Simulation summary

Calculations on the V-Nb-Sn compound VNb5Sn2 in P-4m2, No. 115 with DFT-r2SCAN yield an average volume per atom of 18.1 Å³ per atom.